{"formula": "TiMoGaC", "sg": "#186", "xc": "r2SCAN", "incompressibility [GPa]": 183}
{"formula": "Mo3Ir5", "sg": "Amm2", "xc": "r2SCAN", "incompressibility [GPa]": 348}
{"formula": "BaGeSe3", "sg": "#12", "xc": "r2SCAN+rVV10", "incompressibility [GPa]": 31}
{"formula": "Sc2Zr3C4", "sg": "C2/m", "xc": "r2SCAN", "incompressibility [GPa]": 157}
{"formula": "SrCa3Pt4", "sg": "#123", "xc": "r2SCAN", "incompressibility [GPa]": 74}
{"formula": "Ni2P3O10", "sg": "#11", "xc": "r2SCAN+U", "incompressibility [GPa]": 103}
{"formula": "Ti4NbRu5", "sg": "#123", "xc": "r2SCAN", "incompressibility [GPa]": 235}
{"formula": "GaPO4", "sg": "I-4", "xc": "r2SCAN", "incompressibility [GPa]": 26}
{"formula": "germanous oxide", "sg": "#31", "xc": "r2SCAN+rVV10", "incompressibility [GPa]": 37}
{"formula": "Mn3Ni", "sg": "#194", "xc": "r2SCAN", "incompressibility [GPa]": 114}
{"formula": "zirconium pyroarsenate", "sg": "#15", "xc": "r2SCAN", "incompressibility [GPa]": 81}
{"formula": "NiSc7I12", "sg": "#148", "xc": "r2SCAN+rVV10", "incompressibility [GPa]": 25}